Calculated properties

| Crystal | Case | Method | Remark | Si 2p CLS vs. the same atom with the defect absent [eV] |
|---|---|---|---|---|
| SiO2-covered 4H-SiC(11-20) | Si atom (bonded to 3 C at 1.89 to 1.94 Å and 1 Si at 2.43 Å; 1.5 Å from the defect's centre; 0.7 Å into the 4H-SiC from the interface) at an O vacancy (charge 0; 0.6 Å into the amorphous SiO2 from the interface) in a stack | HSE06 ΔSCF | atoms' shifts narrowly missed their lab check; one small model of the interface; the frozen core made Si's shifts 12% too large in test molecules | -0.62 |